AgFeO4 (P-1) by r²SCAN+U -> per-axis rms displacement of Ag atoms from equilibrium at 298 K 0.087 angstrom, per-axis rms displacement of Fe atoms from equilibrium at 298 K 0.081 angstrom, per-axis rms displacement of O atoms from equilibrium at 298 K 0.104 angstrom
Li2Rb2SiO4 (P-1, No. 2) by r2SCAN -> per-axis rms displacement of Rb atoms from equilibrium at 298 K 0.134 angstrom, per-axis rms displacement of Li atoms from equilibrium at 298 K 0.110 angstrom, per-axis rms displacement of Si atoms from equilibrium at 298 K 0.085 angstrom, per-axis rms displacement of O atoms from equilibrium at 298 K 0.109 angstrom
Nd2TeS2 (P-3m1, No. 164) by r²SCAN+rVV10 -> per-axis rms displacement of Nd atoms from equilibrium at 298 K 0.096 angstrom, per-axis rms displacement of Te atoms from equilibrium at 298 K 0.098 angstrom, per-axis rms displacement of S atoms from equilibrium at 298 K 0.098 angstrom
manganese chromium selenide MnCr2Se4 (C2/m, No. 12) by r2SCAN -> per-axis rms displacement of Mn atoms from equilibrium at 298 K 0.105 angstrom, per-axis rms displacement of Cr atoms from equilibrium at 298 K 0.081 angstrom, per-axis rms displacement of Se atoms from equilibrium at 298 K 0.085 angstrom
α-Gd2NCl3 by r2SCAN -> per-axis rms displacement of Gd atoms from equilibrium at 298 K 0.085 angstrom, per-axis rms displacement of N atoms from equilibrium at 298 K 0.087 angstrom, per-axis rms displacement of Cl atoms from equilibrium at 298 K 0.131 angstrom
Hf3SiO8 (P-43m, No. 215) by r2SCAN -> per-axis rms displacement of Hf atoms from equilibrium at 298 K 0.056 angstrom, per-axis rms displacement of Si atoms from equilibrium at 298 K 0.056 angstrom, per-axis rms displacement of O atoms from equilibrium at 298 K 0.069 angstrom
GaCu2BSe4 (I-4, No. 82) by r2SCAN -> per-axis rms displacement of Cu atoms from equilibrium at 298 K 0.116 angstrom, per-axis rms displacement of Ga atoms from equilibrium at 298 K 0.090 angstrom, per-axis rms displacement of B atoms from equilibrium at 298 K 0.087 angstrom, per-axis rms displacement of Se atoms from equilibrium at 298 K 0.084 angstrom
Sr3LaMn2W2O12 (P1) by r²SCAN+U -> per-axis rms displacement of Sr atoms from equilibrium at 298 K 0.089 angstrom, per-axis rms displacement of La atoms from equilibrium at 298 K 0.081 angstrom, per-axis rms displacement of Mn atoms from equilibrium at 298 K 0.075 angstrom, per-axis rms displacement of W atoms from equilibrium at 298 K 0.060 angstrom, per-axis rms displacement of O atoms from equilibrium at 298 K 0.093 angstrom